bare Rh(111) surface, surface Rh atom (bonded to 9 Rh, and to Si of the adsorbate; 0.1 Å above the adsorbate-free surface's top heavy atom) beside reacted SiMeCl3 (split into CH3Cl2Si (on Rh) and Cl (on Rh)), surface coverage 1.01 nm⁻²; r2SCAN+rVV10 (remark: other products may be lower); min. Rh-Rh bond distance 2.64 angstrom; largest bond length d(Rh–Rh) 2.72 angstrom; length of the Rh-Si bond to the adsorbed species 2.22 angstrom